Simulation summary

Q: What does r2SCAN+D4 give for anorpiment (As2S3) (space group P-1)?
A: The net magnetization is 0.00 μB/atom.

Task: estimate the DFT (r2SCAN) result for Ta3MgN4 (space group P-3m1).
Answer: net magnetization 0.00 μB/atom

Q: What does DFT (r2SCAN) give for SnRb4O4 (space group P2_12_12_1)?
A: The net magnetization is 0.00 μB/atom.

Q: What does DFT (r2SCAN) give for BeB2O4 (space group R-3)?
A: The net magnetization is 0.00 μB/atom.

Task: estimate the DFT (r2SCAN) result for CdZn2WN4 (space group Pmn21).
Answer: net magnetization 0.00 μB/atom

Task: estimate the DFT (r2SCAN) result for Ni5Ge3 (space group Cm).
Answer: net magnetization 0.00 μB/atom

Task: estimate the DFT (r2SCAN) result for Cu2Gd2O5 (space group Pbam).
Answer: net magnetization 0.00 μB/atom

Task: estimate the r2SCAN+rVV10 result for ordered NaIn0.5Al0.5Sn2 (space group Cc).
Answer: net magnetization 0.00 μB/atom

Task: estimate the r2SCAN+rVV10 result for YLa3Sb4Te4 (space group Pm).
Answer: net magnetization 0.00 μB/atom

Task: estimate the DFT (r2SCAN) result for Ga8Rh (space group I4/mcm).
Answer: net magnetization 0.00 μB/atom

Q: What does r2SCAN+rVV10 give for HfPt3Cs2Te6 (space group R-3m)?
A: The net magnetization is 0.00 μB/atom.

Task: estimate the r2SCAN+rVV10 result for Sc5Cu9Se12 (space group P31m).
Answer: net magnetization 0.00 μB/atom